Calculated properties

Task: estimate the r²SCAN result for trigonal LiSiON (P3m1, #156).
Answer: magnetic moment 0.00 Bohr magnetons per atom

Task: estimate the r²SCAN result for orthorhombic PtSi (Pnma, #62).
Answer: magnetic moment 0.00 Bohr magnetons per atom